DFT results

formula	case	method	remark	net Bader charge of the hafnium atom in the ground state [e]	final-state Bader charge of Hf, including the core-hole charge [e]
bare monoclinic HfO2(001)	surface Hf atom (bonded to 5 O, and to F of the adsorbate; 0.9 Å below the adsorbate-free surface's top heavy atom) beside intact adsorbed NF3, coverage 0.95 per nm²	r2SCAN on r2SCAN+rVV10 geometries	the surface is metastable, as it has a lower form; at best metastable, as a reacted form is lower	2.60	2.74